Relaxed structures from a DFT study of an ordered monolayer of the aminosilane C16H37NSi (O-H* + R-SiMe2(NMe2) → O-SiMe2R* + HNMe2, R = dodecyl) on 4H-SiC(0001), with one OH on each top Si atom

They can include metastable forms, forms that only their symmetry keeps from distorting, and reference structures, such as a clean host or a free molecule. Many lattices were held, and may come from another functional. Learned potentials proposed many of the starting structures, and made any amorphous part.

A slab (24 C, 12 H, 6 O and 24 Si atoms), relaxed in rev-vdW-DF2 with the first 18 atoms held:
66
Lattice="-5.3259 6.1498 0 -5.3259 -3.0749 0 0 0 48" pbc="T T F"
H -2.663 -1.537 1
H -5.326 0 1
H 0 0 1
H -7.989 1.538 1
H -2.663 1.538 1
H -5.326 3.075 1
C -2.663 -1.538 2.098
C -5.326 0 2.098
C 0 0 2.098
C -7.989 1.537 2.098
C -2.663 1.537 2.098
C -5.326 3.075 2.098
Si -4.438 -1.538 2.729
Si -7.101 0 2.729
Si -1.775 0 2.729
Si -4.438 1.537 2.729
Si -7.101 3.075 2.729
Si -4.438 4.612 2.729
C -4.438 -1.538 4.624
C -7.1 0 4.624
C -1.775 0 4.624
C -4.437 1.537 4.625
C -7.102 3.074 4.624
C -4.439 4.611 4.624
Si -2.663 -1.538 5.258
Si -5.325 -0.001 5.259
Si 0 -0.001 5.259
Si -7.99 1.536 5.259
Si -2.662 1.538 5.26
Si -5.327 3.073 5.259
C -5.323 -0.002 7.15
C -7.992 1.534 7.149
C -5.328 3.07 7.149
C -7.989 4.611 7.148
C -2.659 1.538 7.151
C -5.326 6.147 7.15
Si -6.21 -1.538 7.793
Si -3.547 0.002 7.79
Si -6.217 1.532 7.789
Si -8.877 3.074 7.788
Si -3.554 3.072 7.791
Si -6.214 4.609 7.788
C -6.205 -1.539 9.697
C -3.543 0.004 9.689
C -6.219 1.528 9.687
C -8.872 3.077 9.688
C -3.556 3.071 9.692
C -6.21 4.608 9.688
Si -2.652 -1.532 10.298
Si -5.32 -0.002 10.31
Si -7.991 1.534 10.305
Si -2.658 1.538 10.314
Si -10.64 3.071 10.301
Si -5.329 3.064 10.307
O -5.313 -0.042 11.977
O -7.955 1.521 11.975
O -2.673 1.494 11.978
O -10.497 3.048 11.966
O -5.3 3.014 11.977
O -7.85 4.639 11.966
H -3.368 -1.305 12.423
H -0.705 -0.016 12.439
H -5.103 0.833 12.373
H -8.804 1.826 12.369
H -2.459 2.359 12.391
H -6.176 3.202 12.381
